crystal & space group & functional & total magnetic moment per atom [Bohr magnetons per atom] \\
\hline
Ag3PO4 & R3m & r²SCAN & 0.00 \\
In$_{3}$Pd & Cmcm & r²SCAN & 0.00 \\
FeS$_{3}$ & Pnnm & GGA-PBE & 0.00 \\
SrYbHf2O6 & Pmc21 & r²SCAN & 0.00 \\